compound  case  method  remark  segregation energy from the same sort of site in bulk NiAl (negative if bound) at the most stable site [eV]
Σ9 (221) symmetric tilt grain boundary about the [11̄0] axis in CsCl-type NiAl with Ti in place of Al  with 1.35 solute atoms per square nanometre  PBEsol  not checked against measurements; a lower structure may exist  -0.46